Simulation summary

crystal & symmetry & theory & result & experiment \\
\hline
ordered Sc₀.₇₅In₀.₂₅N & P4mm & r2SCAN & theoretical energy band gap 0.0 eV & - \\
CsSbZn & P6₃/mmc & DD-r²SCANH with spin-orbit coupling & E_g^dir − E_g (DD-r2SCANH) 0.15 eV & - \\
AlO₅RhZr & Pc & r2SCAN & density 6.19 g/cm³; cohesive energy 6.29 eV atom⁻¹ & - \\
MoNi₃Ti₄ & P4/mmm & r2SCAN & shear modulus 59.4 GPa; tensile modulus 160 GPa & - \\
(11-3)-oriented AlCa₃O₁₂Ti₃Y surface & Pc & r2SCAN & surface energy γ 1.4 J m⁻² & - \\
NbO2 & C2/m & r²SCANh & enthalpy of formation -2.7 eV atom⁻¹ & NbO2 (I41/a): formation enthalpy -795 kJ/mol (298 K) \\
GaO₄Ru & I4₁md & r2SCAN & enthalpy of formation -1.5 eV atom⁻¹ & - \\
BiCuTiO4 & P3 & r²SCAN+rVV10 & theoretical energy band gap 1.5 eV & - \\
LiMnMoO4F & C2/c & r2SCAN & compression modulus 53 GPa & - \\
(110)-oriented LuN₃Re surface & Pnma & r2SCAN & E_vac − E_F 5.2 eV & - \\
CuLa₃O₅ & P2₁/m & PET-MAD, harmonic, on a structure that the potential relaxed and DFT didn't & lowest Γ-point optical phonon frequency from a machine-learned potential (negative if imaginary) 41 1/cm; highest Γ-point phonon frequency without LO-TO splitting (machine-learning potential) 650 1/cm; lowest vibrational wavenumber among modes that double the unit cell (machine-learned force field, negative when imaginary) 17 1/cm; frequency of the most unstable phonon mode with a machine-learned interatomic potential (negative, or 0 if all modes are stable) 0 1/cm; highest phonon wavenumber calculated with a machine-learning force field 680 1/cm; average phonon frequency from a machine-learning interatomic potential 258 1/cm & - \\
S₅Sc₂ & Imm2 & r²SCAN+rVV10 & density 3.00 g/cm³; energy relative to competing phases 148 meV atom⁻¹; cohesive energy 4.84 eV atom⁻¹; DOS(E_F) 0.15 per eV per atom & - \\